First-principles data

When a Zn atom (bonded to 4 O; 3.78 Å from the defect) at interstitial H (charge -1; as H on metal; nearest metals Zn at 1.7 Å, Zn at 1.7 Å, In at 2.6 Å, Ga at 3.3 Å and Zn at 3.3 Å) in amorphous InGaZnO<sub>4</sub> is calculated with r2SCAN (remark: such values missed their lab check; a learned potential made the glass; usually not the lowest form at this charge), the zinc-67 quadrupolar coupling C_Q is -28.1 MHz and the asymmetry η<sub>Q</sub> of the quadrupole coupling tensor is 0.35.